DFT results

1. zircon-type HfSiO4, Be-for-Si substitution (Be_Si): r²SCAN with HSE06 band edges + a polaron self-interaction correction (remark: such peaks were too low in GaN) emission peak if radiative (electron capture at charge -1) 3.87 eV
2. InAl3P4 (#215), W-for-In substitution (W_In), an ordered alloy: r²SCAN with HSE06 band edges (remark: such peaks were too low in GaN) emission peak if radiative (hole capture at charge 0) 1.53 eV
3. Ga3AlP4 (#215), Re-for-Al substitution (Re_Al), an ordered alloy: r²SCAN with HSE06 band edges (remark: such peaks were too low in GaN) emission peak if radiative (electron capture at charge +1) 1.63 eV
4. rhombohedral Bi2Te3 (R-3m), interstitial Fe: r²SCAN+rVV10 with HSE06 band edges (remark: a lower state may be missing; such peaks were too low in GaN; this method missed its lab check on levels) emission peak if radiative (hole capture at charge +1) 0.47 eV
5. LiNbO3-type LiTaO3, Fe-for-Li substitution (Fe_Li): r²SCAN with HSE06 band edges (remark: such peaks were too low in GaN; this method missed its lab check on levels) emission peak if radiative (hole capture at charge +1) 2.37 eV
6. MgZnSe2 (#115), W interstitial (W_i), an ordered alloy: r²SCAN+rVV10 with HSE06 band edges (remark: a lower state may be missing; such peaks were too low in GaN) emission peak if radiative (hole capture at charge +1) 1.35 eV
7. PbZrO3 (Pbam), Co on Zr's site: r²SCAN with HSE06 band edges (remark: such peaks were too low in GaN; this method missed its lab check on levels) emission peak if radiative (electron capture at charge -1) 1.18 eV
8. zinc-blende ZnS (F-43m), Si on S's site: r²SCAN with HSE06 band edges (remark: may be too deep; such peaks were too low in GaN) emission peak if radiative (electron capture at charge +1) 1.87 eV
9. InAl3As4 (#215), Ru-for-Al substitution (Ru_Al), an ordered alloy: r²SCAN with HSE06 band edges (remark: such peaks were too low in GaN) emission peak if radiative (electron capture at charge +1) 1.15 eV
10. alpha-GeSe (Pnma), Au on Ge's site: r²SCAN+rVV10 with HSE06 band edges (remark: such peaks were too low in GaN; this method missed its lab check on levels) emission peak if radiative (hole capture at charge -3) 0.81 eV
11. zinc-blende GeSi (#216), Na-for-Ge substitution (Na_Ge): r²SCAN with HSE06 band edges (remark: not converged with the cell's size; a charge may not be stable; such peaks were too low in GaN) emission peak if radiative (hole capture at charge -1) 0.42 eV
12. ScAl7N8 (Cm), Pt on Sc's site, an ordered alloy: r²SCAN with HSE06 band edges (remark: such peaks were too low in GaN) emission peak if radiative (hole capture at charge -1) 2.31 eV